Simulation summary

| Formula | Case | Theory | Remark | C_Q(¹⁷O) [MHz] | Quadrupolar asymmetry parameter η$_Q$ |
|---|---|---|---|---|---|
| a-InGaZnO$_4$ obtained at a quenching rate of 3 K ps⁻¹ | O atom (bonded to 1 In, 1 Ga and 2 Zn at 1.80 to 2.23 Å), quenched, defect-free, sample ID 8 | r²SCAN | such values missed their lab check; a learned potential made the glass | -2.64 | 0.74 |